r2SCANh run on MgMn6O12 [#9] finished: Eg (r2SCANh) = 2.32 eV
Boltzmann equation in r2SCAN run on CuMnGaSe3 [#8] (remark: without scattering by spins) finished: κL,max/κL,min at 300 K (r2SCAN, BTE) = 1.26, smallest eigenvalue of the κL tensor at 300 K (r2SCAN-BTE) = 4.98 W/mK, isotropic average of the lattice thermal conductivity at 300 K at the r2SCAN level = 5.56 W/mK
DFT-HSE06 run on Sb2TeSe2 [#12] finished: calculated smallest direct gap = 0.82 eV
TASK run on ordered Sc2Te0.5S2.5 [#12] finished: calculated band gap = 0.52 eV
DFT-r2SCAN run on Mg2Co3AlS8 [R-3m] finished: ρ = 3.52 g/cc, E_compound − E_competing phases = 72 meV/atom, cohesive energy of the solid = 4.12 eV/atom
r2SCAN, from the optical spectrum run on Lu4Ru7Ge6 [#229] finished: plasma frequency ωp of the free electrons = 2.29 eV
DFT-r2SCAN run on tetragonal zirconia finished: calculated smallest direct gap = 4.71 eV; vs measured: ZrO2 (tetragonal, P42/nmc): smallest direct gap 5.87 eV (film, nanostructure, 5 nm layers in Al2O3 nanolaminate, Al2O3 absorption subtracted, optical transmission and reflection)
DFT-r2SCAN run on LuMn3B2 [P6/mmm] finished: max. atomic moment = 2.32 Bohr magnetons, magnetisation μ0M = 1.08 T, magnitude of the spin polarization at the Fermi level = 41 %, energy gain of the FM state over the most stable alternative spin configuration = 47 meV per magnetic atom
DFT-HSE06 run on Cs2NaCrCl6 [Fm-3m] finished: birefringence Δn (λ = 193 nm, HSE06 bands) = 0.023, HSE06 refractive index at 193 nm = 1.79
DFT-r2SCAN run on BaNb2O3(AsO4)2 [R-3c] finished: r2SCAN-BTE phonon thermal conductivity at 300 K, maximised over all directions = 1.36 W/mK
DFT-r2SCAN run on NiRhB [#12] finished: bulk modulus B = 258 GPa
DFT-r2SCAN run on zirconium diarsenide (ZrAs2) [#62] finished: ρ = 6.95 g/cc, E_compound − E_competing phases = -71 meV/atom, cohesive energy of the solid = 4.77 eV/atom, DOS at EF = 0.12 per eV per atom
DFT-r2SCAN run on monoclinic zinc metasilicate pyroxene finished: r2SCAN-BTE phonon thermal conductivity at 300 K, maximised over all directions = 5.69 W/mK
DFT-r2SCAN run on NaSr4B3N6 [#229] finished: κ_lat along the a axis at 300 K from the phonon Boltzmann equation in r2SCAN = 3.87 W/mK, phonon thermal conductivity along b at 300 K from r²SCAN Boltzmann transport calculations = 3.87 W/mK, lattice thermal conductivity along the c axis at 300 K (BTE, r2SCAN) = 3.87 W/mK, Λ50 at 300 K (phonon BTE, r2SCAN) = 16.1 nm, directionally averaged lattice thermal conductivity κl at 300 K for a monoisotopic composition (Peierls–Boltzmann equation, r2SCAN) = 3.89 W/mK, four-phonon (4ph) share of scattering among the phonons responsible for heat transport at 300 K from the Peierls–Boltzmann equation in r2SCAN = 11.5 %
DFT-r2SCAN run on Ti8N2H [#12] finished: cell volume per atom = 13.2 Å^3/atom
DFT-r2SCAN run on Sc5Hf5Ge6 [#38], (231) slab finished: surface formation energy = 1.61 J/m²